With PBEsol, we obtain for HfW2CN2 [P3m1] an E_f of -0.53 eV atom⁻¹. As measured, CdSb (Pbca) has a formation enthalpy of -14.4 kJ/mol, or -0.0746 eV/atom (298 K). Calculations on the cadmium antimonide CdSb [Pbca] with PBE yield an E_f of -0.04 eV atom⁻¹. As measured, ZnS (zinc blende, F-43m) has a formation enthalpy of -203 kJ/mol (298 K). Calculations on the zinc sulfide ZnS [P6_3/mmc] with PBEsol yield an E_f of -0.54 eV atom⁻¹. Calculations on the magnesium zinc oxide MgZn4O5 [I-4m2] with SevenNet-0 (machine-learned potential) yield an E_f of -1.70 eV atom⁻¹.